Simulation summary

## amorphous HfO2 film surface with an areal OH density of 6.7/nm², reaction O-H* + InCp → O-In* + CpH (InCp = (cyclopentadienyl)indium), 1.19 nm² cell
ωB97M-V//r2SCAN+rVV10 results
remark: not checked against measurements; one patch of a glass that a learned potential made
ΔE_rxn (separated reactants → adsorbed products): -0.68 eV
overall reaction energy, separated reactants to separated products: -0.21 eV
E_des of the gaseous product: 0.47 eV